{"compound": "titanium orthosilicate", "space_group": "I-4, tetragonal", "system": "neutral point defect V_{Ti}, periodic cell with 24 atoms", "method": "LDA", "total spin magnetic moment of the cell [Bohr magnetons]": 3.998, "largest atomic spin magnetic moment [Bohr magnetons]": 0.658}
{"compound": "Sc2In3AlN6", "space_group": "Pm", "system": "neutral Sc vacancy (site 1 of 2), 24-atom cell", "method": "mBJ", "total spin magnetic moment of the cell [Bohr magnetons]": 3, "largest atomic spin magnetic moment [Bohr magnetons]": 0.508}
{"compound": "silicon(IV) oxide", "space_group": "P1, triclinic", "system": "neutral point defect F_{i}, periodic cell with 24 atoms", "method": "PBEsol", "total spin magnetic moment of the cell [Bohr magnetons]": 1, "largest atomic spin magnetic moment [Bohr magnetons]": 0.597}
{"compound": "Lu4S5O", "space_group": "C2, monoclinic", "system": "point defect As_{S} (site 3 of 3), 20% As doping", "method": "r2SCAN", "total spin magnetic moment of the cell [Bohr magnetons]": 1, "largest atomic spin magnetic moment [Bohr magnetons]": 0.399}
{"compound": "hafnium germanate", "space_group": "Pmn21, orthorhombic", "system": "vanadium replacing Hf, substituted fraction x = 1/4", "method": "PBE", "total spin magnetic moment of the cell [Bohr magnetons]": 1, "largest atomic spin magnetic moment [Bohr magnetons]": 1.048}
{"compound": "ordered Mg0.5Zn0.5O", "space_group": "Pm, monoclinic", "system": "point defect Cu_{Mg} (site 3 of 3), substituted fraction x = 1/6", "method": "revTPSS", "total spin magnetic moment of the cell [Bohr magnetons]": 1, "largest atomic spin magnetic moment [Bohr magnetons]": 0.616}
{"compound": "ordered W0.75Mo0.25Se2", "space_group": "P-6m2, hexagonal", "system": "neutral point defect V_{W} (site 2 of 2), periodic cell with 36 atoms", "method": "PBE", "remark": "doubtful", "total spin magnetic moment of the cell [Bohr magnetons]": 0.455, "largest atomic spin magnetic moment [Bohr magnetons]": 0.073}
{"compound": "VO2", "space_group": "Pnma", "system": "N substituting for O (2-fold site), 1 in 16", "method": "r2SCAN", "total spin magnetic moment of the cell [Bohr magnetons]": 7, "largest atomic spin magnetic moment [Bohr magnetons]": 1.076}
{"compound": "BiSbBr6", "space_group": "R3", "system": "Pb substituting for Bi, 1 in 4", "method": "PBE+D3(BJ)", "remark": "doubtful: the moment doesn't fit the electron count, so bands are partly filled on this k-mesh", "total spin magnetic moment of the cell [Bohr magnetons]": 0.733, "largest atomic spin magnetic moment [Bohr magnetons]": 0.033}
{"compound": "ordered Sn0.125Si0.875", "space_group": "P-43m, cubic", "system": "neutral point defect V_{Sn}, periodic cell with 32 atoms", "method": "AM05", "remark": "doubtful", "total spin magnetic moment of the cell [Bohr magnetons]": 0.225, "largest atomic spin magnetic moment [Bohr magnetons]": 0.015}
{"compound": "ordered Zr0.25Ti0.75O2", "space_group": "Cm, monoclinic", "system": "neutral point defect V_{Ti} (site 3 of 3), periodic cell with 36 atoms", "method": "PW91", "total spin magnetic moment of the cell [Bohr magnetons]": 4, "largest atomic spin magnetic moment [Bohr magnetons]": 0.400}
{"compound": "2H-MoS2", "space_group": "P63/mmc", "system": "Fe substituting for Mo, 1 in 8", "method": "PBEsol", "total spin magnetic moment of the cell [Bohr magnetons]": 2, "largest atomic spin magnetic moment [Bohr magnetons]": 1.898}
{"compound": "ordered Zr0.75Hf0.25O2", "space_group": "Amm2, orthorhombic", "system": "neutral point defect Li_{i}, periodic cell with 24 atoms", "method": "mBJ", "total spin magnetic moment of the cell [Bohr magnetons]": 1, "largest atomic spin magnetic moment [Bohr magnetons]": 0.159}
{"compound": "IrCoCuAl3", "space_group": "P4mm, tetragonal", "system": "neutral point defect V_{Cu}, periodic cell with 24 atoms", "method": "r2SCAN", "remark": "doubtful", "total spin magnetic moment of the cell [Bohr magnetons]": 2.091}
{"compound": "K4Ta2Sb2O11N", "space_group": "Pm, monoclinic", "system": "far configuration", "method": "PBEsol", "total spin magnetic moment of the cell [Bohr magnetons]": 2, "largest atomic spin magnetic moment [Bohr magnetons]": 0.567}
{"compound": "ordered AlP0.6Sb0.4", "space_group": "I-4m2, tetragonal", "system": "neutral point defect V_{Sb}, periodic cell with 30 atoms", "method": "PBEsol", "remark": "doubtful: the moment doesn't fit the electron count, so bands are partly filled on this k-mesh", "total spin magnetic moment of the cell [Bohr magnetons]": 0.738, "largest atomic spin magnetic moment [Bohr magnetons]": 0.028}
{"compound": "cesium tetrafluoridobromate(III)", "space_group": "Immm, orthorhombic", "system": "neutral point defect V_{F} (site 1 of 3), periodic cell with 24 atoms", "method": "PBEsol", "total spin magnetic moment of the cell [Bohr magnetons]": 1, "largest atomic spin magnetic moment [Bohr magnetons]": 0.344}
{"compound": "AlB5N6", "space_group": "P31m", "system": "neutral B vacancy (site 2 of 2), 36-atom cell", "method": "WC", "total spin magnetic moment of the cell [Bohr magnetons]": 3, "largest atomic spin magnetic moment [Bohr magnetons]": 0.543}
{"compound": "AuCu2I3", "space_group": "P3m1, trigonal", "system": "neutral point defect V_{I} (site 3 of 6), periodic cell with 36 atoms", "method": "PBE+D3(BJ)", "remark": "doubtful", "total spin magnetic moment of the cell [Bohr magnetons]": 0.009, "largest atomic spin magnetic moment [Bohr magnetons]": 0.001}
{"compound": "ordered Si0.25Ge0.75O2", "space_group": "C2, monoclinic", "system": "point defect In_{Si}, substituted fraction x = 1/4", "method": "PBEsol+D3(BJ)", "total spin magnetic moment of the cell [Bohr magnetons]": 1, "largest atomic spin magnetic moment [Bohr magnetons]": 0.129}
{"compound": "ordered Hf0.5Zr0.5O2", "space_group": "P-4m2, tetragonal", "system": "point defect F_{O} (next to 2 Zr), 12.5% F doping", "method": "PBE", "remark": "doubtful", "total spin magnetic moment of the cell [Bohr magnetons]": 1}
{"compound": "half-Heusler HfCoBi", "system": "point defect Fe_{Co}, substituted fraction x = 1/8", "method": "r2SCAN", "total spin magnetic moment of the cell [Bohr magnetons]": 0.999, "largest atomic spin magnetic moment [Bohr magnetons]": 1.587}
{"compound": "VSiC2", "space_group": "P3m1", "system": "Ga substituting for Si, 1 in 9", "method": "PBE", "remark": "doubtful", "total spin magnetic moment of the cell [Bohr magnetons]": 5.201}
{"compound": "rubidium chloride", "space_group": "R-3m, rhombohedral", "system": "point defect Ba_{Rb}, biaxial ε∥ = +1% on (111), 12.5% Ba", "method": "PBE+D3(BJ)", "remark": "doubtful: the moment doesn't fit the electron count, so bands are partly filled on this k-mesh", "total spin magnetic moment of the cell [Bohr magnetons]": 0.603, "largest atomic spin magnetic moment [Bohr magnetons]": 0.076}